crystal; space group; theory; valley splitting Δ_v of the valence band edge at the r²SCAN level [meV]
Mg3ZnTe4; P-43m; r2SCAN with spin-orbit coupling; 0.000